perovskite CdVO₃ (Pnma) | r²SCAN+U | electrons per atom (filled shells, Cd 4d): 9.9 | band centre from the valence band top (filled shells, Cd 4d): -7.55 eV | electrons per atom (filled shells, V 3d): 2.9 | band centre from the valence band top (filled shells, V 3d): -3.50 eV | electrons per atom (filled shells, O 2p): 5.0 | band centre from the valence band top (filled shells, O 2p): -3.54 eV
V2Fe4Al3 (P-3m1) | r2SCAN | electrons per atom (filled shells, V 3d): 3.9 | band centre from the Fermi level (filled shells, V 3d): -2.10 eV | electrons per atom (filled shells, Fe 3d): 6.9 | band centre from the Fermi level (filled shells, Fe 3d): -2.25 eV | electrons per atom (filled shells, Al 3p): 2.6 | band centre from the Fermi level (filled shells, Al 3p): -3.77 eV
ZrAl (P4/mmm) | r2SCAN | electrons per atom (filled shells, Zr 4d): 3.2 | band centre from the Fermi level (filled shells, Zr 4d): -1.75 eV | electrons per atom (filled shells, Al 3p): 2.2 | band centre from the Fermi level (filled shells, Al 3p): -2.65 eV
SnNTe (P21/c) | r²SCAN+rVV10 | electrons per atom (filled shells, Te 5s): 1.8 | band centre from the valence band top (filled shells, Te 5s): -11.43 eV | electrons per atom (filled shells, Te 5p): 4.3 | band centre from the valence band top (filled shells, Te 5p): -2.89 eV
NiCr₁₅O₂₄ (R3) | r²SCAN+U | electrons per atom (filled shells, Ni 3d): 8.2 | band centre from the Fermi level (filled shells, Ni 3d): -3.18 eV | electrons per atom (filled shells, Cr 3d): 4.1 | band centre from the Fermi level (filled shells, Cr 3d): -2.44 eV | electrons per atom (filled shells, O 2p): 5.0 | band centre from the Fermi level (filled shells, O 2p): -3.87 eV
LaNiPdSb₂ (P4/nmm) | r2SCAN | electrons per atom (filled shells, La 5d): 2.2 | band centre from the Fermi level (filled shells, La 5d): -2.72 eV | electrons per atom (filled shells, La 4f): 0.2 | band centre from the Fermi level (filled shells, La 4f): -1.79 eV | electrons per atom (filled shells, Ni 3d): 8.9 | band centre from the Fermi level (filled shells, Ni 3d): -2.16 eV
Ni₂MnF₆ (P3̄1m) | r²SCAN+U | electrons per atom (filled shells, Ni 3d): 8.2 | band centre from the valence band top (filled shells, Ni 3d): -2.73 eV | electrons per atom (filled shells, Mn 3d): 5.1 | band centre from the valence band top (filled shells, Mn 3d): -1.49 eV | electrons per atom (filled shells, F 2p): 5.7 | band centre from the valence band top (filled shells, F 2p): -4.32 eV
Ca₄RhAg₂ (R3̄m) | r2SCAN | electrons per atom (filled shells, Rh 4d): 9.0 | band centre from the Fermi level (filled shells, Rh 4d): -1.58 eV | electrons per atom (filled shells, Ag 4d): 9.9 | band centre from the Fermi level (filled shells, Ag 4d): -5.17 eV